Calculated properties

CaLaMg2In2 (space group P-3m1, No. 164); r²SCAN; quadrupole coupling size (La) 6.54 MHz; highest NQR line (La) 1.40 MHz; field gradient Vzz (Mg) 2.04 ×10²¹ V/m²; field gradient's asymmetry (Mg) 0.00; quadrupole coupling size (Mg) 9.79 MHz; highest NQR line (Mg) 2.94 MHz
V2MnPd9 (space group P4/mmm, No. 123); r²SCAN; quadrupole coupling size (Mn) 4.87 MHz; highest NQR line (Mn) 1.46 MHz
CuScW2O8 (space group P-1, No. 2); r²SCAN; quadrupole coupling size (Sc) 15.9 MHz; highest NQR line (Sc) 3.06 MHz; field gradient Vzz (W) 19.1 ×10²¹ V/m²; field gradient's asymmetry (W) 0.61
KLiAg2I4 (space group I222); r2SCAN+rVV10; quadrupole coupling size (Li) 0.032 MHz; highest NQR line (Li) 0.016 MHz; field gradient Vzz (Ag) -13.0 ×10²¹ V/m²; field gradient's asymmetry (Ag) 0.33; field gradient Vzz (I) 29.2 ×10²¹ V/m²; field gradient's asymmetry (I) 0.25
TlIn2Br2Cl (space group I4/mmm, No. 139); r2SCAN+rVV10; quadrupole coupling size (Cl) 0.142 MHz; highest NQR line (Cl) 0.071 MHz
HfPt2Zn3 (space group P6/mmm, No. 191); r²SCAN; quadrupole coupling size (Zn) 22.1 MHz; highest NQR line (Zn) 6.14 MHz
Cs2RbNpO5 (space group Immm, No. 71); r²SCAN; quadrupole coupling size (Rb) 24.1 MHz; highest NQR line (Rb) 12.1 MHz; field gradient Vzz (Np) -45.1 ×10²¹ V/m²; field gradient's asymmetry (Np) 0.08
CaPd5Ge2 (space group Immm, No. 71); r²SCAN; quadrupole coupling size (Ge) 41.6 MHz; highest NQR line (Ge) 6.92 MHz
KPbBiCl6 (space group P-31c, No. 163); r2SCAN+rVV10; quadrupole coupling size (Cl) 14.7 MHz; highest NQR line (Cl) 8.40 MHz
LaIrPdSn2 (space group P4/nmm, No. 129); r²SCAN; quadrupole coupling size (Pd) 37.5 MHz; highest NQR line (Pd) 11.3 MHz
SrBiCuSe3 (space group P21/m); r2SCAN+rVV10; quadrupole coupling size (Bi) 127 MHz; highest NQR line (Bi) 21.0 MHz; field gradient Vzz (Cu) 2.07 ×10²¹ V/m²; field gradient's asymmetry (Cu) 0.17; quadrupole coupling size (Cu) 11.0 MHz; highest NQR line (Cu) 5.53 MHz
Hf2N (space group I41/amd); r²SCAN; quadrupole coupling size (N) 0.297 MHz; highest NQR line (N) 0.223 MHz